DFT (PBEsol) predicts that In$_{2}$Ge (P-3m1, no. 164) has a net moment of 0.0 μB per atom.

DFT (r2SCAN) gives Zr$_{5}$Al$_{3}$C$_{2}$ (Cmcm, no. 63) an energy above competing phases of 34 meV/atom, a cohesive energy of 6.15 eV/atom and a states at Fermi level of 0.31 per eV per atom.

hybrid DFT (HSE06) predicts that Fe1 Te2 Tl1 (No. 12) has a computed band gap of 0.9 eV. When Fe1 Te2 Tl1 (phase not stated) is measured, the band gap is 0.42 eV (electrical conductivity vs temperature).

DFT (r2SCAN) gives AgScIr$_{2}$O$_{6}$ (C2/m, no. 12) a density of 7.04 g/cm³, an energy above competing phases of 240 meV/atom, a cohesive energy of 5.15 eV/atom and a states at Fermi level of 0.42 per eV per atom.

r2SCAN+rVV10 predicts that Y$_{2}$IrSe$_{5}$ (Cm, no. 8) has a volume of 25 Å³ per atom.

DFT (r2SCAN) predicts that YSc$_{3}$O$_{6}$ (R3, no. 146) has a volume of 12 Å³ per atom.

hybrid DFT (HSE06) gives ordered Mg$_{0.5}$Cd$_{0.5}$Se (I-42d, no. 122) an energy of formation of -1.1 eV per atom.

r2SCAN+DMFT at 600 K with a fixed double counting, paramagnetic predicts that NiPd$_{11}$Tl$_{4}$H$_{3}$ (P4mm, no. 99) has a paramagnet's gap by DMFT of 0.0 eV, a largest instantaneous local moment along one axis by DMFT of 1.01 μB and a paramagnet's largest lasting local moment along one axis by DMFT of 0.44 μB.